First-principles data

Au3Ba4, (10-11)-oriented film, thickness ~9 Å, Ca replacing the outermost Ba atoms
functional: BLYP
work function: 1.21 eV

Co3Fe5Pd2 (P4/mmm, no. 123), (101) surface plane, 5.4 Å thick film
functional: r²SCAN
work function: 4.19 eV